First-principles data

formula & space group & system & method & vacuum work function [eV] & expt. \\
\hline
3R-NbS2 & R3m & sheet, 4 layers & DFT (r2SCAN) & 6.24 & - \\
FeMoAs$_{2}$ & Pmn2$_{1}$, no. 31 & (100) facet, 10.0-Å-thick slab & DFT-PBE & 4.49 & - \\
Rh$_{2}$Al$_{9}$ & P2$_{1}$/c, no. 14 & (001) facet, 8.6-Å-thick slab & DFT (LDA) & 4.34 & - \\
β-MoNi$_{4}$ & - & (110) facet, 4.1-Å-thick slab & DFT-PBE & 4.62 & - \\
Li2ZnGe & F-43m & (110) surface, 6.5 Å film & DFT-PBEsol & 3.96 & - \\
IrNiGe$_{2}$ & Pmn2$_{1}$, no. 31 & (100) facet, 7.2-Å-thick slab & DFT-PBEsol & 4.75 & - \\
HfZr$_{2}$N$_{3}$ & P$\bar{3}$m1, no. 164 & (10$\bar{1}$0) facet, 11.2-Å-thick slab & vdW-DF2 & 3.66 & - \\
Zr2TiN3 & P-3m1 & (10-10) surface, 10.9 Å film & DFT-PBE & 3.56 & - \\
ScNbSiGe & Pmc21 & (010) surface, 10.4 Å film & DFT-PBEsol & 4.16 & - \\
TaV & P2$_{1}$/m, no. 11 & (100) facet, 8.3-Å-thick slab & RPBE & 3.09 & - \\
hcp Re & - & (11$\bar{2}$0) facet, 12.4-Å-thick slab & DFT-PBEsol & 4.59 & work function = 5.08 eV (single crystal, (11-20) face, clean surface, field emission) \\
Fe$_{2}$CoPd & P4/mmm, no. 123 & (110) facet, 7.8-Å-thick slab & DFT-PBE & 4.63 & - \\
LiRh$_{2}$As & Fm$\bar{3}$m, no. 225 & (110) facet, 8.3-Å-thick slab & DFT (r2SCAN) & 4.04 & - \\
TaNbC2 & C2/m & (010) surface, 4.7 Å film & DFT (r2SCAN) & 4.04 & - \\
LaCu$_{2}$In & - & film with its surfaces parallel to the (110) planes, ca. 7 Å thick, outermost indium exchanged for gold & revPBE & 2.53 & - \\
Ta2VSi6 & C222 & (001) surface, 19.6 Å film & DFT-PBE & 4.04 & - \\